Calculated properties

1. Mn9SiGe2 in P-3m1: DFT-LDA average DOS within approximately ±0.4 eV of the Fermi level 1.571 states/eV per atom, spin polarisation near the Fermi level 24.03 %, largest atomic spin magnetic moment 1.828 μB
2. orthorhombic CsPbBr3 in Pnma: HSE06 hybrid DFT heat of formation -1.47 eV per atom
3. Al1 Cr1 La3 S7 in P63, neutral La self-interstitial (La_i), 24-atom cell: r2SCAN+rVV10 net spin magnetization integrated over the cell 9 μB, largest atomic spin magnetic moment 3.742 μB
4. As2 Ti6 Zn1 in P31m, neutral vacant As site (VAs), 54-atom cell, from the pure elements: DFT-LDA (remark: doubtful: it includes the strain energy of another functional's geometry) defect formation energy 4.73 eV
5. LaZr2Ir2 in I4/mmm, neutral Zr vacancy, 25-atom cell: DFT (PBEsol) average DOS within approximately ±0.4 eV of the Fermi level 0.825 states/eV per atom
6. Cd1 Te3 Zn2 in Cmc21: HISS calculated smallest valence-to-conduction band gap at the same k-point 2.299 eV
7. Lu1 Sn2, film, in (001) orientation,, about 8 Å thick: vdW-DF-C09 average DOS within approximately ±0.2 eV of the Fermi level 0.504 states/eV per atom
8. Au1 Ba2 Se1 in Pmmn, (001) face, 9.4 Å film: DFT-LDA (remark: doubtful: it includes the strain energy of another functional's geometry) E_surf 0.83 J/m^2